1. alpha-calcium zinc phosphate: DFT-r2SCAN ratio of bulk to shear moduli (K/G) 2.13, speed of longitudinal sound waves 5.50 km/s, shear wave velocity 2.96 km/s, Debye velocity 3.30 km/s, Debye temperature TD 422 K, minimal lattice thermal conductivity (k_min) 1.2 W/(m·K)
2. LaPdAuSn (#186): DFT-r2SCAN Pd NQCC (absolute value) 39.7 MHz, highest ν_NQR(Pd) 11.9 MHz, electric field gradient Vzz at Sn 1.25 ×10²¹ V/m², asymmetry parameter η of the Sn EFG tensor 0.00
3. Cs2(UO2)2(SO4)3 (#113): DFT-r2SCAN minimum S–O interatomic distance 1.44 Å, minimum U–O interatomic distance 1.76 Å, minimum Cs–O interatomic distance 3.10 Å
4. Fe5B3 (#140): DFT-r2SCAN elastic constant C11 412 GPa, elastic constant C12 126 GPa, elastic constant C13 150 GPa, elastic constant C33 362 GPa, elastic constant C44 178 GPa, elastic constant C66 148 GPa